Crystal & Symmetry & System & Functional & Remark & Result \\
\hline
4H-SiC & P63mc & interstitial C next to interstitial C, 4H polytype, charge +2, Cs symmetry & DFT-r2SCAN & - & smallest bond length r(C–C) in the defect center 1.293 Å; net spin magnetic moment 0 Bohr magnetons \\
amorphous SiO2 surface at a coverage of 4.1 OH per nm² & - & C atom (in C8H11O2Si; bonded to 2 C and Si) of the adsorbed product of the step O-H* + SiPh(OMe)3 → O-SiPh(OMe)2* + MeOH, surface coverage 0.69 nm⁻² & r²SCAN+rVV10 & one small patch, and a learned potential made the glass; the surface is metastable, as it has a lower form; the product may have lower forms & C–C bond length 1.40 Å; r(C-Si) 1.83 Å; vertical offset Δz from the highest non-H atom of the pre-adsorption surface 0.1 Å \\